transition-state theory on r²SCAN+rVV10 gives the reaction O-H* + Ta(NMe2)5 → O-Ta(NMe2)4* + HNMe2 (Ta(NMe2)5 = pentakis(dimethylamido)tantalum) at a full inhibitor layer of (dimethylamino)trimethylsilane (bound by SiMe3(NMe2) + H* → SiC3H9* + C2H7N; 2.8 per nm²) on amorphous SiO2 surface with an OH density of 4.1 nm⁻² (1.45 nm² periodic slab, gas held at 10 Pa) (remark: not checked against measurements; a higher saddle may lie on the way; one patch of a glass that a learned potential made; the slab has a lower form; with estimated vibrations) a log10 of the net turnover frequency in s⁻¹ at 150 °C, neglecting competing reactions of -35.2, a log10 of the net turnover frequency in s⁻¹ at 250 °C, neglecting competing reactions of -29.3 and a log10 of the net turnover frequency in s⁻¹ at 350 °C, neglecting competing reactions of -25.3. ωB97M-V//PBE0-D3(BJ) predicts that the gas-phase reaction B(allyl)Cl2 → BCl2 + allyl (remark: not checked against measurements) has a bond-breaking enthalpy at 298 K of 378.8 kJ/mol, a reaction Gibbs free energy at 298 K and 1 bar of 330 kJ/mol, a reaction Gibbs free energy at 500 K and 1 bar of 295 kJ/mol and a reaction Gibbs free energy at 700 K and 1 bar of 260 kJ/mol. optB88-vdW//rev-vdW-DF2 predicts that CH3CHO(ads) on RhAl(110) with Al/Rh termination (remark: the same calculation in rev-vdW-DF2 missed its lab check on binding energies) has a harmonic free energy of adsorption at 10 Pa and 200 °C of 0.30 eV, a harmonic free energy of adsorption at 10 Pa and 300 °C of 0.58 eV and a harmonic free energy of adsorption at 10 Pa and 400 °C of 0.85 eV. r²SCAN+rVV10 predicts that (cyclopentadienyl)tris(dimethylamido)hafnium adsorbed on a full inhibitor layer of ethanethiol (bound by EtSH → C2H5S* + ½ H2; 6.3 per nm²), less one molecule per cell, on clean Ru(0001) (cell footprint 1.57 nm²) (remark: not checked against measurements) has an E_ads of the molecule (negative = bound) of -0.78 eV. HSE06 on r²SCAN geometries gives an O atom (bonded to 1 In and 2 Ga; 3.31 Å from the defect) at an O vacancy holding two H (charge 0; as two H on metals; the missing O was bonded to 2 Ga and 1 Zn; nearest metals Ga at 1.9 Å, Zn at 2.1 Å, Ga at 2.2 Å, In at 3.4 Å and Ga at 3.7 Å) in low-density amorphous InGaZnO4 (5.24 g/cm³) (remark: such values missed their lab check; a learned potential made the glass) a ¹⁷O quadrupole coupling constant (C_Q) of 6.07 MHz. DFT (PBEsol) gives the point defect Pd_{i} in polar orthorhombic hafnium oxide (Pca2_1, no. 29) (lowest-energy structure on the migration pathway) (remark: not checked against measurements) a relaxation volume in charge state 0 of 14.8 Å^3. LAK on r²SCAN geometries gives a Ga atom (bonded to 4 O at 1.78 to 1.88 Å) in a-In–Ga–Zn–O with cation ratio In:Ga:Zn = 2:1:1 (defect-free quenched configuration #5) (remark: such values missed their lab check; a learned potential made the glass) a C_Q (e²qQ/h) of ⁷¹Ga of -18.3 MHz. PBE0-D3(BJ)/SMD//B3LYP-D4 predicts that the aqueous cleavage of the Si-Si bond of Si(OSiH3)(SiH3)(OH)-SiH3 (a cluster model of silicon with oxygen) by F⁻ (3 further explicit waters, etchant at 1 mol/L, an alternative to the lowest path found, associative path) (remark: this method missed its lab check) has an activation free energy at 25 °C (largest rise from the reactants or any earlier minimum) of 52.3 kJ/mol. r²SCAN+rVV10 gives polar orthorhombic ZrO2 (space group 29) with cation-site Cd at 9.38% and compensating O vacancies on 4.69% of the O sublattice (fully relaxed Zr29Cd3O61 supercell, one special quasi-random structure) (remark: the polar phase is strongly distorted; linear only in small fields) a mean static dielectric constant at fixed strain of 32.7, a static dielectric tensor component ε11 at fixed strain, with 1 along the long axis a of 24.5, a static dielectric constant along b at fixed strain of 28.4 and a clamped static relative permittivity along the polar axis c of 45.1. RPBE on rescaled r²SCAN geometries gives an unsupported (100) film with a thickness of 1.14 nm, made of rhodium (Fm-3m, no. 225) (6 atomic layers thick, top surface covered by an ordered nitrogen overlayer at 6.9 atoms nm⁻², T = 300 K, current ∥ [011]) (remark: not checked against measurements) a ballistic conductance per unit width G/W of 20.8 G₀/nm, a G_ballistic/A of 1.39 ×10¹⁵ S/m², a ballistic conductance per area normalized to the bulk value of 0.616, a conductivity normalised by its bulk value at the same constant τ of 0.375 and a ballistic conductance relative to the clean film along the same crystal direction of 0.773. ωB97M-V/SMD//B3LYP-D4 gives wet-chemical oxidation by aqueous HO2⁻ of the Ge-H bond in GeH(GeH3)2-H (cluster model for germanium) (microsolvated by 3 additional waters, 1 mol/L etchant, concerted oxidation) (remark: this method missed its lab check; probably too high, as this functional overestimates saddles with a long O-O bond) a Gibbs energy at 25 °C of the activated complex (forming Ge···O and H···O, breaking Ge···H and O···O) minus that of the isolated reactants of 133.5 kJ/mol. r²SCAN+rVV10 gives BuSH adsorbed on hydroxylated monoclinic ZrO2(-111), with 4.5 bridging OH per nm² (adsorbed without dissociation, 0.75/nm²) (remark: not checked against measurements; at best metastable, as a reacted form is lower in r2SCAN+rVV10; a bond of the surface opens) a binding energy to the surface (negative if bound) of -1.11 eV. r²SCAN+rVV10 gives the band of the bend of SiH bonded to three Si (the higher in wavenumber of 2 such; one mode per cell) at the reacting site after the step BH3(g) → BH2* + H* (at the two atoms of one dimer (bare Si and bare Si)) on clean (2 × 1) Si(001) surface (cell covering 2.4 square nanometres) (remark: not checked against measurements; this method's intensities are noisy on Si and Ge, and weak ones by twofold or more; the product may have lower forms) an infrared intensity I⊥ (per cell, field perpendicular to the surface plane) of 0.2 km/mol. r²SCAN+rVV10 gives a (001)-oriented TiO2/SiO2 superlattice in the rutile structure (3 and 1 cation planes in turn, stress-free, space group Amm2) (remark: not checked against measurements) a ⟨Ti–X⟩ bond length of 1.942 Å, a minimum bond length around Ti of 1.879 Å, an effective coordination number (ECoN) of Ti of 5.8, a largest titanium shift from the ideal position of 0.17 Å, a ⟨Si–X⟩ bond length of 1.798 Å and a minimum bond length around Si of 1.780 Å. r²SCAN+rVV10 gives the reaction O-H* + AlMe3 → O-AlMe2* + CH4 (AlMe3 = trimethylaluminium) on amorphous Al2O3 with 7.2 OH per nm² (1.11 nm² cell) (remark: this method missed its lab check on barriers; a lower path may exist; includes a surface proton's move; one patch of a glass that a learned potential made; the slab has a lower form) a reaction barrier from the adsorbed state of 0.37 eV. transition-state theory on RPBE//r²SCAN+rVV10 predicts that the reaction N-Hf(NH2)(NMe2)2* + NH3 → N-Hf(NH2)2(NMe2)* + HNMe2 (co-reactant's ligand exchange; following N-H* + Hf(NMe2)4 → N-Hf(NMe2)3* + HNMe2 and then N-Hf(NMe2)3* + NH3 → N-Hf(NH2)(NMe2)2* + HNMe2; the grafted Hf is bonded to one NH and one NH2 of the surface) on β-Si3N4 (0001) surface with NH2 and NH densities of 6.0 and 6.0 nm⁻², respectively (cell cross-section 1.50 nm² parallel to the surface) (remark: r2SCAN+rVV10 missed its lab check on barriers; the products lie above the transition state) has a log10 of the reaction rate per free site in s⁻¹ from the gas at 1 Torr and 100 °C of -4.1, a log10 of the reaction rate per free site in s⁻¹ from the gas at 1 Torr and 200 °C of -2.7, a log10 of the reaction rate per free site in s⁻¹ from the gas at 1 Torr and 300 °C of -1.9 and a log10 of the reaction rate per free site in s⁻¹ from the gas at 1 Torr and 400 °C of -1.2. ωB97M-V//ωB97X-D3(BJ) predicts that the electron-induced loss of a singly charged oxygen cation from gas-phase NiOF leaving neutral NiF and 2 free electrons (remark: not checked against measurements) has a thermochemical threshold at 0 K of 17.45 eV. r²SCAN+rVV10 predicts that a 2-atom Rh cluster on TiN(111) terminated by a complete O layer at the positions of the next N layer (energetically preferred flat adsorption geometry) (remark: an idealized termination) has a minimum Rh–Rh distance within the cluster of 2.56 Å, a nearest-neighbor distance to a surface O atom of 2.07 Å, a total Bader charge of the cluster of 0.93 e, a sum of the Hirshfeld spin moments of the cluster atoms of 2.8 μB and a cluster/support interaction energy with the isolated cluster kept at its adsorbed geometry (positive for attraction) of 2.96 eV. rev-vdW-DF2 gives splitting of chemisorbed CCN into adsorbed CN and adsorbed C on C54-TiSi2(111) terminated by Si (remark: not checked against measurements; the surface itself rearranges) a ΔrE for separately adsorbed species of 0.46 eV. rev-vdW-DF2 on r²SCAN+rVV10 geometries gives one H2 molecule in Si30C10O55H30 model of organosilicate glass (SiCOH) with a methyl-to-silicon ratio of 1:3 (at the minimum-energy site of one simulation cell, centre 2.82 Å from the closest atom of the guest-free glass, closest contact H···H = 2.76 Å) (remark: not checked against measurements; the glass is a bond-switching model) an insertion energy (from the gas phase, negative when bound) of -0.13 eV. r²SCAN-D4/SMD//B3LYP-D4 predicts that H3PO4-assisted hydrolysis of the Si–N bond in the silicon nitride cluster model SiF3-NH2 in aqueous solution (associative pathway, 3 additional explicit waters, etchant concentration 1 mol/L) (remark: this method missed its lab check; in ωB97M-V/SMD it lies below a neighboring minimum, so is no barrier from that side) has a ΔG(TS2, 2 H transfers) vs. separated reactants at 25 °C of 5.5 kJ/mol. DFT (r2SCAN) predicts that tetragonal HfO2:Si (P42/nmc, Si at 6.25% of cations) (film constrained in plane to the (001) net of the polar phase, biaxially strained by +2%, own lowest-energy orientation, alloy modeled by one Hf30Si2O64 SQS) (remark: the same calculation in r2SCAN+rVV10 missed its lab check; the tetragonal cell is distorted, and is tetragonal only on average) has an energy difference with respect to the film in the monoclinic phase of 53.7 meV per formula unit. r²SCAN+rVV10 predicts that polar orthorhombic Hf0.5Zr0.5O2 (space group 29) with cation-site Y at 6.25% and compensating O vacancies on 1.56% of the O sublattice (film orientation (001), biaxial strain +1%, one Hf15Zr15Y2O63 SQS, switching path: uniform, polar ↔ spacer layer swap) (remark: not checked against measurements) has a transition-state energy for polarization switching, relative to the initial polar state of 34.3 meV per formula unit, a reaction energy of polarization switching, E_final − E_initial, without dopant rearrangement of 13.6 meV per formula unit and a Ps along c (ΔP/2) of 45.2 μC/cm². ωB97M-V without VV10//ωB97X-D3(BJ) predicts that gaseous CF3CHF (name: 1,2,2,2-tetrafluoroethyl radical) (remark: not checked against measurements) has a mean static electronic polarizability volume α′ of 4.48 Å^3.